Calculated properties

GGA-PBEsol gives Ba2LaAg5Se6 [C2/m] (on the lattice of Ba2LaAg5S6) a conduction-band effective mass of 0.48 m₀.

r²SCAN gives Ca2ScNbO6 [No. 123] (remark: doubtful) a conduction-band effective mass of 0.45 m₀.